Compound; Case; Functional; Remark; Result
cation-codoped polar orthorhombic HfO₂ containing Al (12.5% of cation sites) and W (6.25% of cation sites); stress-free, Hf₂₆Al₄W₂O₆₄ SQS supercell, one configuration; r2SCAN+rVV10; -; "volume per cation site 32.72 Å³; mean polar displacement of the anions from their fluorite sites 0.195 Å"
wurtzite ZnO alloyed with Na and Al at 4.17% and 4.17% of the cation sites, respectively; zero pressure, single Zn₄₄Na₂Al₂O₄₈ SQS realization, uniform (no nucleation or domain walls) switching through the layered hexagonal structure; r2SCAN+rVV10; -; "volume per cation site (at the transition state) 22.37 Å³; c/a ratio (at the transition state) 1.295; calculated band gap (at the transition state) 1.40 eV"
wurtzite AlN alloyed with Mg and Hf at 8.33% and 8.33% of the cation sites, respectively; uniform switching path through layered-hexagonal, (0001) film, ε_biax = +1%, one quasirandom Al₄₀Mg₄Hf₄N₄₈ cell; r2SCAN+rVV10; -; "volume per cation site (at the transition state) 19.62 Å³; c/a ratio (at the transition state) 1.379; calculated band gap (at the transition state) 2.34 eV"
Pca2₁ Hf₀.₇₅Zr₀.₂₅O₂ with 6.25% La on cation sites, compensated by vacancies on 1.56% of O sites; zero external stress, one special quasi-random Hf₂₃Zr₇La₂O₆₃ cell, domain-wall-free switching with interchange of the spacer and polar layers; r2SCAN+rVV10; -; "volume per cation site (at the transition state) 34.08 Å³; calculated band gap (at the transition state) 4.32 eV"
layered hexagonal GaN co-doped with 8.33 cat% Mg and 8.33 cat% Si, held flat; on a wurtzite-phase (0001) template at 0% epitaxial strain, single quasirandom Ga₄₀Mg₄Si₄N₄₈ supercell; r2SCAN+rVV10; -; "volume per cation site 21.58 Å³; c/a ratio 1.565; mean in-plane stress (positive if tensile) -19.3 GPa"
Ge/Ti-codoped Hf₀.₅Zr₀.₅O₂ in the antipolar Pbca phase, 3.12 cation% Ge and 3.12 cation% Ti; stress-free, Hf₁₅Zr₁₅GeTiO₆₄ SQS supercell, one configuration; r2SCAN+rVV10; -; volume per cation site 32.91 Å³
wurtzite ZnS alloyed with Cd at 41.7% of the cation sites; stress-free, Zn₂₈Cd₂₀S₄₈ SQS supercell, one configuration; r2SCAN+rVV10; -; "volume per cation site 43.12 Å³; c/a ratio 1.637; mean internal parameter u 0.3746"
wurtzite ZnO with Cd on 8.33% of the cation sites; (0001) film at -2% biaxial strain, one quasi-random Zn44Cd4O48 cell, lowest unconstrained path found for polarization reversal in 48 formula units; r2SCAN+rVV10; -; "volume per cation site (at the transition state) 24.14 Å³; c/a ratio (at the transition state) 1.715; calculated band gap (at the transition state) 0.97 eV"
Pca2₁ HfO₂ with 12.5% Gd on cation sites, compensated by vacancies on 3.12% of O sites; (111) film, 0% biaxial strain, Hf₂₈Gd₄O₆₂ SQS cell, homogeneous polarization switching with polar and spacer layers interchanged; r2SCAN+rVV10; 4f levels left out; "volume per cation site (at the transition state) 33.98 Å³; calculated band gap (at the transition state) 4.34 eV"
wurtzite Al₀.₆₇Sc₀.₃₃N alloyed with Zn and Ti at 8.33% and 8.33% of the cation sites, respectively; zero pressure, single Al₂₄Sc₁₆Ti₄Zn₄N₄₈ SQS realization, uniform (no nucleation or domain walls) switching through the layered hexagonal structure; r2SCAN+rVV10; -; "volume per cation site (at the transition state) 22.52 Å³; c/a ratio (at the transition state) 1.286; calculated band gap (at the transition state) 1.08 eV"
polar orthorhombic (Pca21) ZrO2 with uncompensated vacancies on 3.12% of the O sites; (001) film at 0% biaxial strain, Zr32O62 cell, uniform polarization reversal with the polar and spacer layers swapping roles; r2SCAN+rVV10; -; "volume per cation site (at the transition state) 33.95 Å³; calculated band gap (at the transition state) 1.35 eV"
sulfur-substituted ZnO in the wurtzite structure at an anion-site concentration of 8.33%; no applied stress, Zn₄₈O₄₄S₄ supercell, polarization reversed uniformly by way of the layered hexagonal phase; r2SCAN+rVV10; -; "volume per cation site (at the transition state) 23.62 Å³; c/a ratio (at the transition state) 1.335; calculated band gap (at the transition state) 1.43 eV"